Na5Pr4Si4O16F (space group I-4) was studied in r²SCAN, where its number of electrons in occupied 5d states per Pr atom equals 1.2, its DOS-weighted average of E − E_VBM over occupied Pr 5d states equals -2.55 eV, its number of electrons in occupied 3p states per Si atom equals 0.9, its DOS-weighted average of E − E_VBM over occupied Si 3p states equals -3.42 eV, its number of electrons in occupied 2p states per O atom equals 5.1 and its DOS-weighted average of E − E_VBM over occupied O 2p states equals -1.83 eV.
Cr5(PO4)4 (space group P-1) was studied in r²SCAN+U, where its number of electrons in occupied 3d states per Cr atom equals 4.2, its DOS-weighted average of E − E_VBM over occupied Cr 3d states equals -2.75 eV, its number of electrons in occupied 3p states per P atom equals 1.0, its DOS-weighted average of E − E_VBM over occupied P 3p states equals -7.87 eV, its number of electrons in occupied 2p states per O atom equals 5.0 and its DOS-weighted average of E − E_VBM over occupied O 2p states equals -5.71 eV.
Within r²SCAN, Au7GaBi2 (space group P-4m2) is found to have a number of electrons in occupied 6s states per Bi atom of 2.0, a bismuth 6s band centre (filled states only, Fermi level at zero) of -11.10 eV, a number of electrons in occupied 6p states per Bi atom of 3.1 and a bismuth 6p band centre (filled states only, Fermi level at zero) of -3.47 eV.
Cs2SiTeS2 (space group C2/m) was studied in r²SCAN+rVV10, where its number of electrons in occupied 5p states per Cs atom equals 6.0, its DOS-weighted average of E − E_VBM over occupied Cs 5p states equals -8.08 eV, its number of electrons in occupied 3p states per Si atom equals 2.3, its number of electrons in occupied 5s states per Te atom equals 1.8, its DOS-weighted average of E − E_VBM over occupied Te 5s states equals -9.78 eV and its number of electrons in occupied 5p states per Te atom equals 4.9.